Calculations on gaseous PH(NEt2)2 (name: bis(diethylamino)phosphine) with binary-encounter-Bethe (BEB) theory on Hartree-Fock orbitals with an ωB97M-V threshold (remark: not checked against measurements) yield an electron impact energy at maximum σ_ion of 75 eV.